Simulation summary

Within DFT-HSE06, a Si vacancy near the interface of nitrided SiO2 on the polar faces of 4H-SiC (0.6 Å into the 4H-SiC from interface 1, the Si face, (0001), of 4H-SiC against nitrided SiO2, at a site bonded to 3 C + 1 N) (remark: one site in one model; this method missed its lab check) is found to have a vertical level above valence band of 4H-SiC (charge -2 to -3) of 3.38 eV, a relaxation energy after the vertical transition (charge -2 to -3) of 0.40 eV, a vertical level above valence band of 4H-SiC (charge -3 to -2) of 2.58 eV, a relaxation energy after the vertical transition (charge -3 to -2) of 0.40 eV and a mass-weighted displacement ΔQ between the charge states (-2/-3) of 1.1 amu^½ Å.